Formula & Symmetry & Method & Volume per atom [Å3/atom] \\
\hline
GaNbSbO5 & Pbam & r²SCAN+rVV10 & 12.4 \\